DFT results

Q: What does PBEsol give for body-centered cubic rubidium (uniaxial strain ∥ [001]: +3%)?
A: The density ρ is 1.673 g cm⁻³, the nearest-neighbor distance averaged over all atoms is 4.796 Å, the d_min(Rb–first shell) is 4.796 Å, the maximum first-shell bond length around rubidium is 4.796 Å and the avg. transverse strain εT is -1.714 %.
Experiment gives unstrained Rb (bcc, Im-3m) a density of 1532 kg/m³ (293 K).